the study of adsorption in BEEF-vdW (on RPBE's structures) gives the (001) surface plane of orthorhombic TaPt<sub>3</sub> (Pmmn, No. 59) (slab: large) a standard deviation of the carbon adsorption energy over the BEEF-vdW ensemble of 0.25 eV, a standard deviation of the oxygen adsorption energy over the BEEF-vdW ensemble of 0.17 eV and a BEEF-vdW error estimate for the adsorption energy of carbon relative to that of oxygen of 0.34 eV.